| Formula | Space group | Case | Theory | Remark | Result |
|---|---|---|---|---|---|
| MoCoNi2Si5 | I-4m2 | (100) surface, 5.6 Å film | HSE06 hybrid DFT | doubtful: it includes the strain energy of another functional's geometry | surface energy 1.9 J/m2 |
| Mg3RhGa2 | Immm | - | PET-MAD-S 1.6 (machine-learned potential) | doubtful: it relaxed to a cell whose proportions differ from the given one's by over 8% | lowest optical phonon at the zone centre (negative if imaginary) 55.48 cm⁻¹ |
| C3 Cr2 Ti2 | R-3m | (10-11) facet, 5.1 Å film | r2SCAN meta-GGA | - | net magnetic moment 0.3 μB/atom |
| dithallium tritelluride | C2/c | (010) facet, 12.9 Å film | r2SCAN meta-GGA | - | mean distance to the nearest neighbour 3.072 Å; distance between the film's outermost nuclei 11.19 Å; shortest distance between two atoms 2.792 Å |
| Mg1 Ni1 Sc1 | - | (001)-oriented slab, about 8 Å thick (on the ordered crystal's own axes) | HSEsol+SOC | - | density of states within about 0.2 eV of the Fermi level 0.688 states/eV per atom |
| As1 Ga4 N3 | Pm | neutral N vacancy (V_N) (site 3 of 3), 32-atom cell, from the pure elements | r²SCAN+D4+SOC | doubtful: it includes the strain energy of another functional's geometry | formation energy 2.1 eV |
| Cs1 Te1 Tl1 | P3m1 | - | HSE06 hybrid DFT | - | volume 47 Å³/atom |
| N3 Sc2 Y1 | P4/nmm | (100) facet, 6.5 Å film | r2SCAN meta-GGA | - | mean distance to the nearest neighbour 2.136 Å; distance between the film's outermost nuclei 5.019 Å; shortest distance between two atoms 2.097 Å |